Computed values

PBEsol ΔSCF on r²SCAN+rVV10 geometries predicts that a surface Al atom (bonded to 4 O, and to C of the adsorbate; 1.5 Å below the adsorbate-free surface's top heavy atom) beside reacted ZnEt2 (split into C2H5Zn (on O) and C2H5 (on Al)) on Al2O3 (amorphous, 7.2 surface OH per nm²) (0.45 nm⁻² coverage) (remark: its lab check passed, but had no case like this; one small patch, and a learned potential made the glass; the surface is metastable, as it has a lower form; its calibration, in a metal, may not carry over; other products may be lower) has an E_B(Al 2p3/2) (adsorbate-free surface E_vac = 0, calibrated to one experimental line) of 78.66 eV.

DFT (r2SCAN) gives interstitial F at the coincidence interface of Si-terminated CoSi2(111) with N-terminated wurtzite AlN(000-1) (solute coverage 1 atom per 1.10 nm², 9:13 coincidence cell, 13.9° rotation, AlN strained 0.7% and 0.7%) (remark: not checked against measurements; an idealized interface, with no sites tried inside the AlN; a lower, rearranged form isn't counted; a lower, rearranged form on a fracture surface isn't counted; the conductor would break within itself first; includes a transfer of charge that parted faces wouldn't have) an E_seg,FS (interstitial site in bulk CoSi2, solute on the AlN fracture surface, negative if favourable) of -3.04 eV.

DFT (r2SCAN) predicts that wurtzite-structure AlN with 33.3% of its cation sites occupied by Gd ((0001) film with ε_xx = ε_yy = -3% in the film plane, one Al32Gd16N48 SQS supercell, all dipoles reversed together via the layered hexagonal structure) has a half the switched polarization along c of 123.7 μC cm⁻².

r²SCAN-D4//ωB97X-D3(BJ) gives the gas-phase dissociative electron attachment e⁻ + SiF3(NHtBu) → SiF3 + NHtBu⁻ (remark: not checked against measurements) a thermochemical threshold at 0 K of 3.92 eV.

hybrid DFT (HSE06) predicts that F on N's site in wurtzite GaN (P63mc) (charge +2) has a F self-force constant along the softest principal axis of 3.6 eV/Å², an on-site IFC of F (intermediate axis) of 3.8 eV/Å² and an on-site force constant of F along the stiffest direction of 3.8 eV/Å².

LAK on r²SCAN geometries predicts that an In atom (neighbours O at 2.14, 2.16, 2.25 and 2.27 Å; nearest metal Ga at 3.06 Å; 2.02 Å from the defect) with the most spin in its sphere at an O vacancy holding one H (charge 0; as H on metal; the missing O was bonded to 2 In and 1 Ga; nearest metals In at 2.0 Å, Zn at 2.2 Å, Zn at 2.6 Å, Zn at 2.7 Å and Ga at 2.9 Å) in amorphous InGaZnO4 quenched at 270 K/ps (remark: a learned potential made the glass; it may ionize in a larger cell) has a N_s↑ − N_s↓ in the atom's PAW sphere of 0.199 electrons, an α minus β p-electron population in the atom's PAW sphere of 0.070 electrons and a d-projected spin population within the atomic PAW sphere of -0.003 electrons.

PBEsol ΔSCF on r²SCAN+rVV10 geometries gives a Zr atom (in Cl3H2HfO3Zr; bonded to 3 O, and to 2 O of the surface) of the adsorbed product of the step Zr-O-H* + HfCl4 → Zr-O-HfCl3* + HCl (earlier: ZrCl4 binds at O-H and loses Cl as HCl, then H2O replaces the grafted group's Cl with OH, releasing HCl (three times)) on (101) surface of α-cristobalite SiO2 with a single-silanol density of 4.9 nm⁻² (0.61 nm⁻² coverage) (remark: its lab check passed, but had no case like this; its calibration, in a metal, may not carry over; the product may have lower forms; less sure for a transition metal in a compound) an E_B(Zr 3d5/2) (adsorbate-free surface E_vac = 0, calibrated to one experimental line) of 188.10 eV.

rev-vdW-DF2 gives the reaction C6H6* → CHCHCHCHCHCH* on W(110) (remark: this method missed its lab check) a reaction barrier measured from the adsorbed reactant of 0.97 eV and an apparent activation energy relative to the gas-phase reactant of -1.57 eV.

rev-vdW-DF2 predicts that the elementary step Si2H6_ad → 2 SiH3_ad on Mo(110) with a Cl precoverage of 5.3 × 10¹⁴ atoms/cm² (slab area 1.12 × 10⁻¹⁴ cm² per cell) (remark: this method missed its lab check on clean surfaces' barriers; the layer rearranges into a higher form than its reference, and a lower one may exist) has a reverse barrier referenced to the products adsorbed separately of 1.08 eV and an apparent activation energy relative to the gas-phase reactant of -2.21 eV.

B2GP-PLYP-D3(BJ)//ωB97X-D3(BJ) gives the gas-phase dissociative electron attachment e⁻ + SiCl2(py) → SiCl(py)⁻ + Cl (py: pyridine) (remark: not checked against measurements) a thermochemical threshold at 0 K of 3.32 eV.

detailed balance with unit sticking on optB88-vdW//rev-vdW-DF2 predicts that SiH3I adsorption on Ni-terminated δ-Ni2Si(100), axes ordered b < a < c (remark: the same calculation in rev-vdW-DF2 missed its lab check on binding energies) has a log10 k_des (s⁻¹) at 200 °C of -5.5, a log10 k_des (s⁻¹) at 300 °C of -1.7 and a log10 k_des (s⁻¹) at 400 °C of 1.0.

PBE0-D3(BJ) gives gaseous Sb(NiPr2)3 a R(Sb-N), central atom-ligand of 2.031 Å, an IAO net atomic charge on the central antimony atom of 1.06 e and a Bader partial charge on the Sb centre of 1.61 e.

ωB97M-V//ωB97X-D3(BJ) gives the gas-phase dissociation Rh(hfac)(cod)⁻ → Rh(cod) + hfac⁻ (cod: 1,5-cyclooctadiene, hfac: hexafluoroacetylacetonato) (remark: not checked against measurements) a 0 K dissociation energy of 2.12 eV.

DFT (r2SCAN) predicts that an In atom (with a share of the trapped electrons; neighbours O at 2.14, 2.14, 2.39 and 2.46 Å; nearest metal Zn at 2.60 Å; 1.85 Å from the defect) at an O vacancy holding one H (charge -1; as H on metal; the missing O was bonded to 2 In and 2 Zn; nearest metals Zn at 1.6 Å, In at 1.9 Å, Zn at 2.3 Å, In at 2.8 Å and Zn at 3.5 Å) in amorphous phase of In-Ga-Zn-O with 1:1:2 cation stoichiometry (remark: not checked against measurements; a learned potential made the glass; metals trap two of the electrons, and in HSE06 such forms are almost never as stable as charge +1; without the cell's charged background, about 0.2 eV higher per unit of positive charge; with the core hole its sign may differ) has an initial-state contribution to the In 1s binding energy shift from the average over In atoms in the defect-free film of 0.14 eV and an In 1s binding energy shift in the initial-state approximation, relative to the same atom without the defect of -0.13 eV.

rev-vdW-DF2 gives CNH2* on Al-terminated Al3Ta(110) a nearest surface Al distance from adsorbate C of 1.93 Å, a nearest surface Ta distance from adsorbate C of 2.13 Å, a nearest surface Al distance from adsorbate N of 2.09 Å, a C–N bond distance in the adsorbate of 1.45 Å and a longest intra-adsorbate N-H bond length of 1.03 Å.

hybrid DFT (HSE06) predicts that Y,Sc-codoped polar orthorhombic (Pca2_1) HfO2 with Y on 3.12% and Sc on 3.12% of the cation sites and compensating vacancies on 1.56% of the O sites (zero stress, single Hf30YScO63 SQS, single domain, axis 1 ∥ long axis, axis 3 ∥ P (fluorite reference)) (remark: not checked against measurements) has a stiffness coefficient C44 of 92 GPa, a stiffness coefficient C55 of 83 GPa and a stiffness coefficient C66 of 123 GPa.

r²SCAN + Landauer transport predicts that Al at the Σ11 (113)[1-10] symmetric tilt grain boundary in fcc Rh (substituting for Rh, 1.19 solute atoms per nm²) (remark: this method missed its lab check on pure metals' clean boundaries; may not be converged) has a change in specific resistance relative to the clean grain boundary of 0.051 fΩ m², a specific resistance of 0.245 fΩ m², an electron reflection coefficient R (mean) of 36.6 % and an areal Landauer conductance of 1.496 ×10¹⁵ S/m².

a mean-field microkinetic model on optB88-vdW//rev-vdW-DF2 (worse than guessing on published processes) predicts that thermal ALD of Ru on Ru(0001) from Ru(C2H5)Cp(CO)2, then H2O (doses: 10 Pa for 2 s then 100 Pa for 10 s, with 5 s purges) (remark: this model missed its lab check; the model has no sink for the precursor's carbon, so any that stays limits growth) has a lowest deposition temperature within the ALD window, scanned from 50 to 400 °C of 350 °C.

hybrid DFT (HSE06) gives nitrogen incorporated on the oxygen sublattice (N_O) in monoclinic hafnium(IV) oxide (charge 0, spin 1/2, on the O site with 3 Hf at a mean 2.08 Å, about C1 symmetry, nucleus: Hf with 6 O at 2.04 to 2.23 Å and 1 N at 2.10 Å, 2.1 Å from the atom with the most spin) (remark: this charge is never the stable one; the isotropic part lacks core polarization) an isotropic hyperfine coupling constant of ¹⁷⁷Hf of -24.1 MHz and a dipolar ¹⁷⁷Hf hyperfine coupling constant T (A∥ = a_iso + 2T) of 0.87 MHz.

rev-vdW-DF2//r²SCAN+rVV10 predicts that clean beta-phase Ga2O3(010) substrate after ZnCl2 adsorption (molecular adsorption, coverage 0.73 nm⁻²) (remark: not checked against measurements; the surface is metastable, as it has a lower form; at best metastable, as a reacted form is lower in r2SCAN+rVV10) has a binding energy to the surface (negative if bound) of -2.50 eV.

LC-ωPBE-D3(BJ)/SMD//B3LYP-D4 gives the aqueous cleavage of the Si-O bond of SiF3-OSi(CH3)3 (a cluster model of a silylated oxide or low-k film) by F⁻ (3 extra explicit H2O, [etchant] = 1 M, associative pathway) (remark: this method missed its lab check) a relative Gibbs energy of the post-reaction complex (25 °C, separated reactants as zero) of -1.2 kJ mol⁻¹.

CCSD(T)//PBE0-D3(BJ) predicts that the gas-phase reaction MoOBr4 + H2 → Mo(O)HBr3 + HBr (remark: not checked against measurements) has a one-step activation enthalpy at 298 K relative to the separated reactants of 111.3 kJ mol⁻¹.

DFT (r2SCAN) predicts that an added fluorine atom in amorphous TiSi (zero-point energy omitted, average of the model structures) (remark: not checked against measurements; a site's energy may be too low, if the glass itself settled; a most stable site has a host atom moved to another place, and a lower one may have been missed; a saddle's energy may be too low, if the glass itself settled; for H in metallic glasses such barriers are mostly above the measured ones; a learned potential made the glass) has an activation energy for diffusion of 1.94 eV.

RPBE//rev-vdW-DF2 gives the reaction cyclo[CH2CH2CH2CH2CH2CH2]* → cyclo[CH2CH2CH2CH2CH2CH]* + H* on Al-terminated γ-TiAl(110) (remark: the reactant is unbound in this method, so this means little) a reaction barrier measured from the adsorbed reactant of 1.74 eV.